DFT results

compound, case, functional, remark, "lowest zone-center optical phonon (40-atom cell, no LO-TO splitting) [cm-1]", "highest zone-center optical phonon (40-atom cell, no LO-TO splitting) [cm-1]"
Sn-alloyed SrHfO3 perovskite with 4 Sn on the Hf sublattice per 8 formula units, "SG P-1, 1 SQS cell, unstressed", PBEsol, not checked against measurements, 69, 799